Computed values

V_N near the Si4O5N2/Si(001) interface, interface 2, depth 1.9 Å into a-Si4O5N2, 3 silicon neighbors / TASK (remark: one site in one model; the defect moves or rebonds away from this site; a lower state of another sort isn't counted; the same calculation in HSE06 missed its lab check) / effective correlation energy U (charge 0) -0.14 eV
Al + Rh system (two neutral atoms in free space), lowest state found, V(r)/(Z_1Z_2e²/4πε_0r) / scalar-relativistic r²SCAN (remark: not checked against measurements) / screening function (0.5 Å apart) 0.0659 / screening function (0.6 Å apart) 0.0449 / screening function (0.7 Å apart) 0.0317 / screening function (0.8 Å apart) 0.0227 / screening function (0.9 Å apart) 0.0161 / screening function (1 Å apart) 0.0112